Simulation summary

With ωB97M-V/SMD//B3LYP-D4, we obtain for the second TS in the aqueous Ge-O bond-breaking reaction between HCl and the Ge(OGeH$_3$)(OH)$_2$-OGeH$_3$ cluster model of GeO$_2$ (3 further explicit waters, etchant at 1 mol/L, its parts already together, associative path; at this point: Ge-O breaks) a Ge-O Wiberg bond order (bond to the leaving group) of 0.16, an intrinsic atomic orbital charge on the central Ge of 1.59 e and an intrinsic atomic orbital charge on the leaving O of -0.83 e.